DFT results

Task: estimate the HSE06+D3(BJ)//r²SCAN+rVV10 result for a 6-atom Rh cluster on a free monolayer of MoS2, with one top S in 16 missing (lowest form found, unreacted with the surface) (remark: the same calculation in r2SCAN+rVV10 missed its lab check; each separated part has a vacancy of its own; rests on an intact structure that is metastable against reacting with the surface; the program warned about an electronic state).
Answer: energy gain per atom on clustering of isolated adatoms (positive if clustering is favourable) -0.95 eV and fragmentation energy into adsorbed clusters of 4 and 2 atoms -0.40 eV

Task: estimate the r²SCAN+rVV10 result for a 5-atom Cu cluster on α-cristobalite SiO2(101) with 4.9 single silanols per nm² (lowest form found, unreacted with the surface) (remark: this method missed its lab check; may include a change of the surface itself; the flat form isn't level).
Answer: energy gain per atom on clustering of isolated adatoms (positive if clustering is favourable) 1.51 eV, energy to remove one atom from the cluster as an isolated adatom 1.83 eV, E/atom above the bulk metal 1.94 eV, energy released per atom on forming the adsorbed cluster from free gas-phase atoms (positive if exothermic) 2.19 eV and fragmentation energy into adsorbed clusters of 3 and 2 atoms 1.60 eV

Task: estimate the r²SCAN+rVV10 result for 3-atom Al cluster on the clean buckled-dimer Si(100)-p(2×2) surface (putative global minimum, unreacted with the surface) (remark: this method missed its lab check).
Answer: energy gain per atom on clustering of isolated adatoms (positive if clustering is favourable) 0.63 eV, energy to remove one atom from the cluster as an isolated adatom 0.58 eV, E/atom above the bulk metal -0.17 eV and energy released per atom on forming the adsorbed cluster from free gas-phase atoms (positive if exothermic) 3.91 eV

Task: estimate the rev-vdW-DF2 result for a 2-atom Au cluster on monolayer WS2 (lowest form found, unreacted with the surface) (remark: the same calculation in r2SCAN+rVV10 missed its lab check; a cluster changed between flat and heaped in this method).
Answer: energy gain per atom on clustering of isolated adatoms (positive if clustering is favourable) 1.00 eV, energy to remove one atom from the cluster as an isolated adatom 2.00 eV, E/atom above the bulk metal 1.55 eV and energy released per atom on forming the adsorbed cluster from free gas-phase atoms (positive if exothermic) 1.82 eV

Q: What does DFT-PBEsol give for a 2-atom Mo cluster on bare β-Si3N4(0001) (lowest form found, unreacted with the surface) (remark: the same calculation in r2SCAN+rVV10 missed its lab check; an atom lies within the surface; the surface is metastable, as it has a lower form)?
A: The energy gain per atom on clustering of isolated adatoms (positive if clustering is favourable) is 0.51 eV, the energy to remove one atom from the cluster as an isolated adatom is 1.02 eV, the E/atom above the bulk metal is 0.60 eV and the energy released per atom on forming the adsorbed cluster from free gas-phase atoms (positive if exothermic) is 6.52 eV.

Task: estimate the rev-vdW-DF2 result for a cluster of 4 Ru atoms on the bare (0001) surface of α-Al2O3 (putative global minimum, unreacted with the surface) (remark: the same calculation in r2SCAN+rVV10 missed its lab check; the flat form isn't level).
Answer: energy gain per atom on clustering of isolated adatoms (positive if clustering is favourable) 2.28 eV, energy to remove one atom from the cluster as an isolated adatom 3.56 eV, E/atom above the bulk metal 2.84 eV, energy released per atom on forming the adsorbed cluster from free gas-phase atoms (positive if exothermic) 4.32 eV and fragmentation energy into adsorbed clusters of 2 and 2 atoms 3.19 eV

Task: estimate the r²SCAN+rVV10 result for a 5-atom titanium nucleus on clean θ-TaN(0001) (Ta-terminated) (putative global minimum, unreacted with the surface) (remark: this method missed its lab check; the program warned about an electronic state; the slab's magnetism may be an artefact; a cluster changed between flat and heaped in this method).
Answer: energy gain per atom on clustering of isolated adatoms (positive if clustering is favourable) -0.13 eV, energy to remove one atom from the cluster as an isolated adatom -0.11 eV, E/atom above the bulk metal -0.22 eV, energy released per atom on forming the adsorbed cluster from free gas-phase atoms (positive if exothermic) 5.10 eV and fragmentation energy into adsorbed clusters of 3 and 2 atoms 0.16 eV

Task: estimate the DFT-PBEsol result for In cluster with 4 atoms on Mo(110) (putative global minimum, unreacted with the surface) (remark: the same calculation in r2SCAN+rVV10 missed its lab check; a larger cell may hold a lower, longer shape).
Answer: energy gain per atom on clustering of isolated adatoms (positive if clustering is favourable) 0.21 eV, energy to remove one atom from the cluster as an isolated adatom 0.36 eV, energy released per atom on forming the adsorbed cluster from free gas-phase atoms (positive if exothermic) 3.56 eV and fragmentation energy into adsorbed clusters of 2 and 2 atoms 0.36 eV

Task: estimate the r²SCAN+rVV10 result for a 6-atom Ru cluster on bare TiN(100) (lowest form found, unreacted with the surface) (remark: this method missed its lab check).
Answer: energy gain per atom on clustering of isolated adatoms (positive if clustering is favourable) 1.18 eV, energy to remove one atom from the cluster as an isolated adatom 1.25 eV, E/atom above the bulk metal 1.84 eV, energy released per atom on forming the adsorbed cluster from free gas-phase atoms (positive if exothermic) 4.83 eV, fragmentation energy into adsorbed clusters of 4 and 2 atoms 2.35 eV and fragmentation energy into adsorbed clusters of 3 and 3 atoms 2.58 eV

Task: estimate the r²SCAN+rVV10 result for a cluster of 3 Mo atoms on the bare (010) surface of α-MoO3 (putative global minimum, unreacted with the surface) (remark: this method missed its lab check; an atom lies within the surface).
Answer: energy gain per atom on clustering of isolated adatoms (positive if clustering is favourable) 0.27 eV, energy to remove one atom from the cluster as an isolated adatom 0.08 eV, E/atom above the bulk metal 0.90 eV and energy released per atom on forming the adsorbed cluster from free gas-phase atoms (positive if exothermic) 5.09 eV

Task: estimate the DFT-PBEsol result for Ni_2 cluster on the clean m-HfO2(-111) surface (putative global minimum, unreacted with the surface) (remark: the same calculation in r2SCAN+rVV10 missed its lab check; rests on an intact structure that is metastable against reacting with the surface).
Answer: energy gain per atom on clustering of isolated adatoms (positive if clustering is favourable) 0.87 eV and energy to remove one atom from the cluster as an isolated adatom 1.74 eV

Q: What does RPBE give for a 2-atom Sn cluster on Ti(0001) (lowest form found, unreacted with the surface) (remark: the same calculation in r2SCAN+rVV10 missed its lab check; the slab's magnetism may be an artefact)?
A: The energy gain per atom on clustering of isolated adatoms (positive if clustering is favourable) is 0.04 eV, the energy to remove one atom from the cluster as an isolated adatom is 0.08 eV and the energy released per atom on forming the adsorbed cluster from free gas-phase atoms (positive if exothermic) is 3.82 eV.

Q: What does r²SCAN+rVV10 give for Zn cluster with 4 atoms on W(110) (putative global minimum, unreacted with the surface) (remark: this method missed its lab check)?
A: The energy gain per atom on clustering of isolated adatoms (positive if clustering is favourable) is 0.20 eV, the energy to remove one atom from the cluster as an isolated adatom is 0.35 eV, the E/atom above the bulk metal is -0.48 eV, the energy released per atom on forming the adsorbed cluster from free gas-phase atoms (positive if exothermic) is 2.16 eV and the fragmentation energy into adsorbed clusters of 2 and 2 atoms is 0.44 eV.

Task: estimate the RPBE result for Ta cluster with 3 atoms on Co(0001) (putative global minimum, unreacted with the surface) (remark: the same calculation in r2SCAN+rVV10 missed its lab check).
Answer: energy gain per atom on clustering of isolated adatoms (positive if clustering is favourable) 0.22 eV, energy to remove one atom from the cluster as an isolated adatom 0.65 eV, E/atom above the bulk metal 1.25 eV and energy released per atom on forming the adsorbed cluster from free gas-phase atoms (positive if exothermic) 6.23 eV

Q: What does DFT-PBEsol give for a 3-atom Co cluster on monolayer h-BN (lowest form found, unreacted with the surface) (remark: the same calculation in r2SCAN+rVV10 missed its lab check)?
A: The energy gain per atom on clustering of isolated adatoms (positive if clustering is favourable) is 1.63 eV, the energy to remove one atom from the cluster as an isolated adatom is 2.36 eV, the E/atom above the bulk metal is 3.29 eV and the energy released per atom on forming the adsorbed cluster from free gas-phase atoms (positive if exothermic) is 2.53 eV.

Task: estimate the r²SCAN+rVV10 result for Ti_5 on clean ZrN(100) (putative global minimum, unreacted with the surface) (remark: this method missed its lab check).
Answer: energy gain per atom on clustering of isolated adatoms (positive if clustering is favourable) 0.96 eV, energy to remove one atom from the cluster as an isolated adatom 0.87 eV, E/atom above the bulk metal 0.76 eV, energy released per atom on forming the adsorbed cluster from free gas-phase atoms (positive if exothermic) 4.12 eV and fragmentation energy into adsorbed clusters of 3 and 2 atoms 1.77 eV

Q: What does rev-vdW-DF2 give for a 3-atom Cu cluster on bare wurtzite ZnO(10-10) (lowest form found, unreacted with the surface) (remark: the same calculation in r2SCAN+rVV10 missed its lab check)?
A: The energy gain per atom on clustering of isolated adatoms (positive if clustering is favourable) is 0.67 eV, the energy to remove one atom from the cluster as an isolated adatom is 0.83 eV, the E/atom above the bulk metal is 1.14 eV and the energy released per atom on forming the adsorbed cluster from free gas-phase atoms (positive if exothermic) is 2.46 eV.

Task: estimate the DFT-PBEsol result for a 4-atom Au cluster on graphene (lowest form found, unreacted with the surface) (remark: the same calculation in r2SCAN+rVV10 missed its lab check; a cluster changed between flat and heaped in this method).
Answer: energy gain per atom on clustering of isolated adatoms (positive if clustering is favourable) 1.61 eV, energy to remove one atom from the cluster as an isolated adatom 2.45 eV, E/atom above the bulk metal 1.72 eV, energy released per atom on forming the adsorbed cluster from free gas-phase atoms (positive if exothermic) 2.02 eV and fragmentation energy into adsorbed clusters of 2 and 2 atoms 1.09 eV

Task: estimate the DFT-PBEsol result for Ag cluster with 2 atoms on Cu(100) (putative global minimum, unreacted with the surface) (remark: the same calculation in r2SCAN+rVV10 missed its lab check).
Answer: energy gain per atom on clustering of isolated adatoms (positive if clustering is favourable) 0.12 eV, energy to remove one atom from the cluster as an isolated adatom 0.24 eV, E/atom above the bulk metal 0.21 eV and energy released per atom on forming the adsorbed cluster from free gas-phase atoms (positive if exothermic) 2.88 eV

Task: estimate the DFT-PBEsol result for Ti cluster with 3 atoms on Ir(111) (putative global minimum, unreacted with the surface) (remark: the same calculation in r2SCAN+rVV10 missed its lab check).
Answer: energy gain per atom on clustering of isolated adatoms (positive if clustering is favourable) -0.31 eV, energy to remove one atom from the cluster as an isolated adatom -0.49 eV, E/atom above the bulk metal -1.05 eV and energy released per atom on forming the adsorbed cluster from free gas-phase atoms (positive if exothermic) 6.87 eV

Task: estimate the RPBE result for a 5-atom Ti cluster on bare TiC(100) (lowest form found, unreacted with the surface) (remark: the same calculation in r2SCAN+rVV10 missed its lab check; rests on an intact structure that is metastable against reacting with the surface; the program warned about an electronic state).
Answer: energy gain per atom on clustering of isolated adatoms (positive if clustering is favourable) 0.52 eV, energy to remove one atom from the cluster as an isolated adatom 0.68 eV, E/atom above the bulk metal 0.72 eV, energy released per atom on forming the adsorbed cluster from free gas-phase atoms (positive if exothermic) 4.09 eV and fragmentation energy into adsorbed clusters of 3 and 2 atoms 0.80 eV

Q: What does RPBE give for a 6-atom Sn cluster on Ta(110) (lowest form found, unreacted with the surface) (remark: the same calculation in r2SCAN+rVV10 missed its lab check)?
A: The energy gain per atom on clustering of isolated adatoms (positive if clustering is favourable) is 0.25 eV, the energy to remove one atom from the cluster as an isolated adatom is 0.32 eV, the energy released per atom on forming the adsorbed cluster from free gas-phase atoms (positive if exothermic) is 3.84 eV, the fragmentation energy into adsorbed clusters of 4 and 2 atoms is 0.17 eV and the fragmentation energy into adsorbed clusters of 3 and 3 atoms is 0.32 eV.

Q: What does r²SCAN+rVV10 give for Cu_2 on clean GaAs(110) (putative global minimum, unreacted with the surface) (remark: this method missed its lab check)?
A: The energy gain per atom on clustering of isolated adatoms (positive if clustering is favourable) is 0.56 eV, the energy to remove one atom from the cluster as an isolated adatom is 1.13 eV, the E/atom above the bulk metal is 1.10 eV and the energy released per atom on forming the adsorbed cluster from free gas-phase atoms (positive if exothermic) is 3.04 eV.

Q: What does rev-vdW-DF2 give for a 4-atom Al cluster on 4H-SiC(0001), with one H on each top Si atom (lowest form found, unreacted with the surface) (remark: the same calculation in r2SCAN+rVV10 missed its lab check; a larger cell may hold a lower, longer shape)?
A: The energy gain per atom on clustering of isolated adatoms (positive if clustering is favourable) is 1.28 eV, the energy to remove one atom from the cluster as an isolated adatom is 2.21 eV, the E/atom above the bulk metal is 1.66 eV, the energy released per atom on forming the adsorbed cluster from free gas-phase atoms (positive if exothermic) is 1.68 eV and the fragmentation energy into adsorbed clusters of 2 and 2 atoms is 2.55 eV.

Task: estimate the r²SCAN+rVV10 result for a 6-atom cobalt cluster on oxygen-covered Ru(0001) (1/4 monolayer, hcp hollows, 2×2) (putative global minimum, unreacted with the surface) (remark: this method missed its lab check; a much lower form may have been missed; a larger cell may hold a lower, longer shape; rests on an intact structure that is metastable against reacting with the surface; the slab's magnetism may be an artefact).
Answer: energy gain per atom on clustering of isolated adatoms (positive if clustering is favourable) 0.58 eV, energy to remove one atom from the cluster as an isolated adatom 0.60 eV, energy released per atom on forming the adsorbed cluster from free gas-phase atoms (positive if exothermic) 4.00 eV, fragmentation energy into adsorbed clusters of 4 and 2 atoms 0.51 eV and fragmentation energy into adsorbed clusters of 3 and 3 atoms -0.07 eV

Task: estimate the RPBE result for Au cluster with 2 atoms on Al(111) (putative global minimum, unreacted with the surface) (remark: the same calculation in r2SCAN+rVV10 missed its lab check).
Answer: energy gain per atom on clustering of isolated adatoms (positive if clustering is favourable) 0.03 eV, energy to remove one atom from the cluster as an isolated adatom 0.06 eV, E/atom above the bulk metal -0.45 eV and energy released per atom on forming the adsorbed cluster from free gas-phase atoms (positive if exothermic) 2.91 eV